1. CoSi$_2$ in P4/mmm, No. 123, (110) surface, 9.5 Å thick: PBEsol average nearest-neighbor distance 2.268 Å, separation of the film's two opposite outermost atomic planes 7.840 Å, shortest nearest-neighbor distance 2.205 Å
2. PbSn$_2$O$_3$ in P2$_1$/m, No. 11, nanosheet, 1 ML: rev-vdW-DF2 average nearest-neighbor distance 2.214 Å, thickness d from the bottommost to the topmost atom 2.491 Å, lattice constant a 4.057 Å, unit-cell edge length b 11.03 Å
3. MnP-type WP in Pnma, (100) surface, 8.6 Å film: PBE average nearest-neighbor distance 2.450 Å, separation of the film's two opposite outermost atomic planes 7.495 Å, shortest nearest-neighbor distance 2.420 Å
4. LiCd in R-3m, No. 166, (10-10) surface, 5.2 Å thick: PBEsol average nearest-neighbor distance 2.807 Å, separation of the film's two opposite outermost atomic planes 4.212 Å, shortest nearest-neighbor distance 2.727 Å
5. HfO2 in Pca21, (100) surface, 10.5 Å film: PBEsol average nearest-neighbor distance 2.008 Å, separation of the film's two opposite outermost atomic planes 9.560 Å, shortest nearest-neighbor distance 1.917 Å
6. NiSi in Pmmn, No. 59, (001) surface, 4.7 Å thick: PBEsol average nearest-neighbor distance 2.310 Å, separation of the film's two opposite outermost atomic planes 3.104 Å, shortest nearest-neighbor distance 2.310 Å
7. ScVC$_2$ in R-3m, No. 166, (11-20) surface, 9.2 Å thick: PBE average nearest-neighbor distance 2.014 Å, separation of the film's two opposite outermost atomic planes 7.845 Å, shortest nearest-neighbor distance 1.895 Å
8. SnGe$_2$O$_6$ in C2/c, No. 15, (001) surface, 5.3 Å thick: r2SCAN average nearest-neighbor distance 1.780 Å, separation of the film's two opposite outermost atomic planes 4.339 Å, shortest nearest-neighbor distance 1.681 Å
9. TiPdSi$_2$ in P2$_1$/m, No. 11, (010) surface, 5.3 Å thick: PBE average nearest-neighbor distance 2.445 Å, separation of the film's two opposite outermost atomic planes 4.115 Å, shortest nearest-neighbor distance 2.356 Å
10. VWSi4 in C2/m, (110) surface, 11.9 Å film: PBE average nearest-neighbor distance 2.543 Å, separation of the film's two opposite outermost atomic planes 10.65 Å, shortest nearest-neighbor distance 2.482 Å
11. CoCrSi$_2$ in P2$_1$, No. 4, (001) surface, 4.5 Å thick: PBEsol average nearest-neighbor distance 2.311 Å, separation of the film's two opposite outermost atomic planes 3.239 Å, shortest nearest-neighbor distance 2.292 Å
12. RhIrO$_4$ in Cmmm, No. 65, (100) surface, 6.4 Å thick: PBE average nearest-neighbor distance 1.962 Å, separation of the film's two opposite outermost atomic planes 5.728 Å, shortest nearest-neighbor distance 1.919 Å
13. K$_3$P in P6$_3$/mmc, No. 194, (10-10) surface, 9.9 Å thick: PBE average nearest-neighbor distance 3.129 Å, separation of the film's two opposite outermost atomic planes 10.69 Å, shortest nearest-neighbor distance 2.959 Å
14. WC-type NbN in P-6m2, (11-20) surface, 4.4 Å film: PBE average nearest-neighbor distance 2.118 Å, separation of the film's two opposite outermost atomic planes 2.778 Å, shortest nearest-neighbor distance 2.072 Å
15. CdZn2Se3 in Imm2, (010) surface, 12.5 Å film: PBE average nearest-neighbor distance 2.483 Å, separation of the film's two opposite outermost atomic planes 10.98 Å, shortest nearest-neighbor distance 2.429 Å
16. RuVO$_4$ in Cmmm, No. 65, (010) surface, 9.9 Å thick: LDA average nearest-neighbor distance 1.852 Å, separation of the film's two opposite outermost atomic planes 9.408 Å, shortest nearest-neighbor distance 1.718 Å
17. PtCoOSe in R3m, No. 160, (11-20) surface, 9.4 Å thick: PBE average nearest-neighbor distance 2.023 Å, separation of the film's two opposite outermost atomic planes 8.490 Å, shortest nearest-neighbor distance 1.815 Å
18. tetragonal scheelite BiVO$_4$ in I4$_1$/a, No. 88, (001) surface, 5.8 Å thick: r2SCAN average nearest-neighbor distance 1.816 Å, separation of the film's two opposite outermost atomic planes 4.566 Å, shortest nearest-neighbor distance 1.657 Å
19. CoPtNi in Imm2, No. 44, (100) surface, 4.0 Å thick: PBE average nearest-neighbor distance 2.439 Å, separation of the film's two opposite outermost atomic planes 2.641 Å, shortest nearest-neighbor distance 2.268 Å
20. PbSiCS in R3m, No. 160, nanosheet, 1 ML: PBE+D3(BJ) average nearest-neighbor distance 2.035 Å, thickness d from the bottommost to the topmost atom 3.969 Å, lattice constant a 3.571 Å
21. ordered Hf$_{0.5}$Zr$_{0.5}$O$_2$, slab cut parallel to the (010) plane, t$_{film}$ ≈ 7 Å, surface ∥ parent {100}_tet, S replacing the outermost O: PBEsol average nearest-neighbor distance 2.178 Å, thickness d from the bottommost to the topmost atom 7.251 Å, minimum distance d$_{min}$ from a substitution site to any atom in the rest of the slab 2.494 Å
22. ZrTiSi4 in F222, (110) surface, 8.5 Å film: PBEsol average nearest-neighbor distance 2.539 Å, separation of the film's two opposite outermost atomic planes 7.584 Å, shortest nearest-neighbor distance 2.458 Å
23. NbC in P63/mmc, (10-10) surface, 9.6 Å film: PBE average nearest-neighbor distance 2.111 Å, separation of the film's two opposite outermost atomic planes 7.583 Å, shortest nearest-neighbor distance 2.055 Å
24. stishovite (SiO2) in P42/mnm, (110) surface, 8.9 Å film: PBEsol average nearest-neighbor distance 1.735 Å, separation of the film's two opposite outermost atomic planes 8.262 Å, shortest nearest-neighbor distance 1.675 Å